Computed values

With r2SCAN+rVV10, we obtain for bcc W(110) on a cubic La(100) substrate a separation work of 2.85 J m-2, a d_min (film–substrate) of 2.85 Å and a contact potential difference of 2.23 eV.
With r2SCAN+rVV10, we obtain for orthorhombic CaSc₂O₄(001) on a tetragonal ScVO₄(110) substrate a separation work of 1.55 J m-2, a d_min (film–substrate) of 1.79 Å and an interface dipole of -1.66 eV.
Calculations on Pm-3m CsBr(110) on Ia-3 Dy2O3(110) with r2SCAN+rVV10 yield a separation work of 0.504 J m-2, a d_min (film–substrate) of 2.88 Å and an interface dipole of -0.0592 eV.
Calculations on Fm-3m Al(111) on P-31c Ti6O(0001) with r2SCAN+rVV10 yield a separation work of 3.65 J m-2, a d_min (film–substrate) of 2.59 Å and a contact potential difference of -0.509 eV.
Calculations on hexagonal WC(101̄0) on an orthorhombic Mg₂SiO₄(100) substrate with r2SCAN+rVV10 (remark: this method failed a lab check: work of separation) yield a separation work of 0.805 J m-2.
Calculations on P31c Si3N4(10-10) on Cmce Bi2TeO6(010) with r2SCAN+rVV10 yield a separation work of 3.42 J m-2, a d_min (film–substrate) of 1.63 Å and an interface dipole of 1.46 eV.
With r2SCAN+rVV10, we obtain for fcc Al(100) on a B2 TiTc(110) substrate, coincidence cell 4 a separation work of 4.03 J m-2, a d_min (film–substrate) of 2.49 Å and a contact potential difference of -0.235 eV.
Calculations on InSe(0001) [P6̄m2] on a tetragonal HfO₂(101) substrate with r2SCAN+rVV10 yield a separation work of 0.291 J m-2, a d_min (film–substrate) of 3.11 Å and an interface dipole of -0.162 eV.
With r2SCAN+rVV10, we obtain for orthorhombic CaTiO₃(100) on an orthorhombic Ca₂Si(011) substrate a separation work of 1.20 J m-2, a d_min (film–substrate) of 2.21 Å and an interface dipole of 1.28 eV.
With r2SCAN+rVV10, we obtain for 1T'-MoTe₂(001) on a cubic LaMg(110) substrate a separation work of 1.43 J m-2, a d_min (film–substrate) of 2.99 Å and a contact potential difference of 1.31 eV.
Calculations on tetragonal BaHfN₂(001) on a hexagonal MoSe₂(0001) substrate with r2SCAN+rVV10 yield a separation work of 0.539 J m-2, a d_min (film–substrate) of 3.46 Å and an interface dipole of -2.10 eV.
Calculations on hexagonal GaN(0001)A on a rhombohedral YOF(0001) substrate with r2SCAN+rVV10 yield a separation work of 1.46 J m-2, a d_min (film–substrate) of 1.85 Å and an interface dipole of 0.272 eV.
With r2SCAN+rVV10, we obtain for R-3m RbHoS2(11-20) on Pm-3m SrTiO3(100) a separation work of 0.975 J m-2, a d_min (film–substrate) of 2.23 Å and an interface dipole of -0.337 eV.
With r2SCAN+rVV10, we obtain for hexagonal BN(0001) on a rhombohedral Y₆WO₁₂(101̄1) substrate a separation work of 0.761 J m-2, a d_min (film–substrate) of 1.52 Å and an interface dipole of 0.849 eV.
With r2SCAN+rVV10, we obtain for fcc Al(100) on a tetragonal YB₄(001) substrate a separation work of 2.52 J m-2, a d_min (film–substrate) of 2.25 Å and a contact potential difference of 0.999 eV.
With r2SCAN+rVV10, we obtain for body-centered tetragonal In(101) on a rock-salt InTe(111) substrate a separation work of 0.817 J m-2, a d_min (film–substrate) of 2.88 Å and a contact potential difference of -0.0802 eV.